Ir2PdSi2 in P4/mbm, (100) face, film 14.0 angstroms in thickness / r²SCAN / avg. NN distance r_NN: 2.447 Å / extent of the slab's atomic coordinates along the surface normal: 12.49 Å / closest atom–atom distance: 2.390 Å